HSE06 predicts that Nb substituting for V (next to 4 Al and 8 V) in V5Al3 (C2/m) (1 in 20) has a density of states within about 0.4 eV of the Fermi level of 0.511 states/eV per atom.

rigid-ion Morse (force field) predicts that zinc metastannate (Pnc2) (remark: without LO-TO splitting) has a highest zone-center phonon of 801 cm⁻¹.

optB88-vdW predicts that a neutral V_Sn center (site 3 of 6) in Sn3GeSi2 (Cm) (36-atom cell, μi = μi(pure element)) (remark: doubtful: it includes the strain energy of another functional's geometry) has a formation energy of 1.20 eV.

vdW-DF2 gives Hf2VPd2Ni2As4 (Pm) a density of states within about 0.4 eV of the Fermi level of 0.436 states/eV per atom, a spin polarisation near the Fermi level of 24.03 % and a largest spin moment on one atom of 1.110 μB.

PBEsol gives a neutral La vacancy (next to 1 As, 3 S and 2 Sn) in La4SnAsS2 (P2/m) (32-atom cell, from the pure elements) a formation energy of 3.81 eV.

HSE06 gives the (001) surface of Hf2Zr2C3 (P-1) (16.8 Å film) a density of states within about 0.2 eV of the Fermi level of 0.417 states/eV per atom.

LDA predicts that a neutral V_Sb center (site 1 of 5) in BiSb5Se6Te3 (P1) (30-atom host supercell) has a calculated widest gap near the Fermi level of 0.422 eV and a calculated gap between filled and empty levels of 0.000 eV.

HISS predicts that La3CuN3 (P4/mmm) has a density of states within about 0.4 eV of the Fermi level of 0.182 states/eV per atom.